DFT results

compound & symmetry & system & theory & remark & result & experimental value \\
\hline
monoclinic ordered Mg₀.₇₅Hg₀.₂₅F₂ & C2/m, monoclinic & - & SevenNet-l3i5 (machine-learned potential) & - & bulk elastic modulus 79 GPa & - \\
hexagonal RhCo & P6̄m2, hexagonal & - & PBE & - & ΔHf 0.05 eV atom⁻¹ & - \\
tetragonal tantalum heminitride & I4₁/amd, tetragonal & - & PBEsol & - & ΔHf -0.98 eV atom⁻¹ & Ta2N (phase not stated): formation enthalpy = -270.9 kJ/mol (298 K) \\
monoclinic Hf₃Ti₂MoN₆ & Pm, monoclinic & - & r2SCAN & - & electronic density of states near the Fermi level (within about 0.4 eV) 0.363 states/eV per atom & - \\
trigonal Cd₃S₂Se & P3m1, trigonal & -3% (0001) biaxial strain, out-of-plane dimension fixed & PBE & - & energy relative to the unstrained structure 20.68 meV per atom; mean in-plane normal stress in the tension-positive convention -3.975 GPa & - \\
monoclinic Co₅PdNi & Cm, monoclinic & (001)-plane biaxial strain: +1% & PBE & - & atomic volume 11.7 Å³ per atom & - \\
tetragonal ordered Cs₀.₅K₀.₅Br₀.₅I₀.₅ & P4mm, tetragonal & (100)-plane biaxial strain: -1% & HSE06@PBE & - & calculated electronic band gap 4.94 eV & - \\
tetragonal lanthanum aluminium oxide & I4/mcm, tetragonal & (001)-plane biaxial strain: +3% & PBE0@PBE & - & calculated Eg (direct) 6.285 eV & unstrained LaAlO3 (perovskite, R-3c): band gap = 5.6 eV \\
tetragonal Nd₂VCrO₆ & P4/mmm, tetragonal & pressure: 8 GPa & r2SCAN & - & electronic density of states near the Fermi level (within about 0.2 eV) 0.622 states/eV per atom; electron spin polarization in an energy window around EF 100 %; highest spin moment of any atom 2.923 μB & - \\
VCl2 & C2/m & - & optB88-vdW & - & net magnetization 0.00 μB/atom & - \\
monoclinic ordered ZrW₀.₅Mo₀.₅N₂ & Cm, monoclinic & - & LAK & doubtful: it includes the strain energy of another functional's geometry & ΔHf -0.86 eV atom⁻¹ & - \\
hexagonal B₂NAs & P6̄m2, hexagonal & lattice parameters set to B₂NP values & HSE06 & - & calculated electronic band gap 0.00 eV & - \\
half-Heusler MgCuBi & F4̄3m, cubic & (110)-plane biaxial strain: +1.5% & revPBE & - & electronic density of states near the Fermi level (within about 0.2 eV) 0.200 states/eV per atom; mean Fermi velocity ⟨vF⟩ 7.516 10⁵ m/s & - \\
monoclinic vanadium(III) oxyfluoride & P2₁/c, monoclinic & uniaxial strain ε = -0.5% along [001] & PBEsol & - & distance from O to its farthest first-shell neighbor 2.033 Å; avg. transverse strain εT 0.172 % & - \\
monoclinic ordered Sn₀.₂₅Ge₀.₅₆₂₅Si₀.₁₈₇₅ & Cm, monoclinic & - & HSE06 & - & calculated electronic band gap 0.20 eV & - \\
orthorhombic ZrNbSiGe & Pmm2, orthorhombic & - & LDA & - & mass per unit volume 7.078 g/cc; average nearest-neighbour interatomic distance 2.630 Å; unit cell dimension a 3.717 Å; b lattice parameter 7.469 Å; c-axis length 4.815 Å; ⟨d⟩ from the Nb site to its 10 NNs 2.821 Å & - \\
rhombohedral ordered In₀.₅Ga₀.₅S₀.₅Se₀.₅ & R3m, rhombohedral & +3% strain along the [112̄0] axis, no transverse cell relaxation & HSE06@PBE & - & calculated Eg (direct) 1.229 eV & - \\
trigonal Hg₂Cd₄Se₃Te₃ & P3m1, trigonal & - & PET-MAD-S 1.6 (machine-learned potential) & - & lowest zone-center optical phonon frequency (negative if imaginary) 15.66 cm⁻¹ & - \\
Bi₂Sb₄Se₆Te₃ & - & two-dimensional crystal, under an in-plane biaxial strain of -2.4% & GLLB-SC & - & hole effective mass (harmonic mean over directions) 0.650 m0 & - \\
rhombohedral WTi₃C₄ & R3̄m, rhombohedral & (101̄0)-plane biaxial strain: -0.8% & PBEsol & - & atomic volume 9.9 Å³ per atom & - \\
hexagonal ScFeGe & P6̄2m, hexagonal & - & PBEsol & - & atomic volume 15.3 Å³ per atom & - \\
GaInAsSb & R3m & - & PBE & - & lowest zone-center optical phonon frequency (negative if imaginary) 43.26 cm⁻¹ & - \\
tetragonal BaPbCu₄O₄ & I4̄m2, tetragonal & - & revPBE & - & electron effective mass m* 0.85 m0 & - \\
tetragonal Nb₂S₅ & I4/mmm, tetragonal & - & SevenNet-l3i5 (machine-learned potential) & doubtful: it relaxed to a cell whose proportions differ from the given one's by over 8% & atomic volume 35.4 Å³ per atom & - \\